r²SCAN+rVV10 gives tetragonal CdMnIn4S8 (space group P-4) an E(VB) − E(VB−1) in the spin channel of the valence-band maximum of 0.00 eV.
r²SCAN predicts that the 119Sn Mössbauer spectrum of BaAuGa2Sn (space group Imm2) has an isomer shift (IS) at the Sn site relative to CaSnO3 or SnO2 of 2.08 mm/s, a quadrupole splitting (QS) at the Sn site of 0.94 mm/s, a main component Vzz of the EFG tensor at Sn of -11.2 ×10²¹ V/m² and an asymmetry parameter η of the Sn EFG tensor of 0.20.
r²SCAN gives monoclinic ZrPN3 (space group C2/c) a Zr 4d orbital occupancy per atom of 2.0, a centroid of the occupied Zr 4d PDOS (E_VBM = 0) of -3.38 eV, a P 3p orbital occupancy per atom of 1.3, a centroid of the occupied P 3p PDOS (E_VBM = 0) of -6.08 eV, a N 2p orbital occupancy per atom of 4.3 and a centroid of the occupied N 2p PDOS (E_VBM = 0) of -3.11 eV.
r²SCAN gives monoclinic Zr4Ta2Ga3C3 (space group C2/c) a Ga 4p orbital occupancy per atom of 2.2, a Ga 4p-band center vs. EF (occupied states) of -2.52 eV, a C 2p orbital occupancy per atom of 3.3 and a C 2p-band center vs. EF (occupied states) of -3.86 eV.